With PBE, we obtain for the (010) face of titanium digermanide (TiGe₂) [Immm] (3.5 Å film) a work function φ of 4.6 eV. With PBE, we obtain for Br_Se in a sheet of hafnium diselenide (HfSe₂) (7.14% Br) (remark: doubtful: the moment doesn't fit the electron count, so bands are partly filled on this k-mesh) a net spin magnetisation per cell of 0.500 Bohr magnetons and a maximum site-projected spin moment of 0.044 Bohr magnetons.